First-principles data

According to HSE06-D3(BJ)//r2SCAN+rVV10, the reaction AsH2C(CH3)3(g) → AsHC(CH3)3* + H* (dissociative adsorption) at the two atoms of one dimer (bare Si and bare Si) on otherwise Cl-passivated Si(001)-(2 × 1) surface (lateral cell size 2.36 nm²) (remark: not checked against measurements) has an adsorption energy before reaction (negative if bound) of -2.03 eV and a reaction energy (from the separated reactants to the product) of -2.64 eV.
At the rev-vdW-DF2//r2SCAN+rVV10 level, the reaction O-H* + SiH4 → O-SiH3* + H2 (first ligand exchange) on OH-terminated amorphous SiO2 (4.1 OH/nm²) (lateral cell area of 1.45 nm²) (remark: not checked against measurements; one patch of a glass that a learned potential made) shows an adsorption energy before reaction (negative if bound) of -0.31 eV, a reaction energy (from the separated reactants to the separated products) of -0.82 eV, a reaction energy (from the separated reactants to the separated products, at the best site found) of -0.96 eV, a reaction energy (from the separated reactants to the adsorbed products, before desorption) of -0.86 eV and a desorption energy of the gaseous product of 0.04 eV.